Compound	Case	Functional	E_vac(modified) − E_vac(unmodified), each relative to the potential deep in the slab [eV]
a rearranged form of hydroxylated tetragonal SrTiO3(001), SrO-ended, with OH that bridge two Sr and lattice OH, after replacing 0.8 OH per nm² by Cl	1.21 nm² cell	RPBE//r2SCAN+rVV10	0.71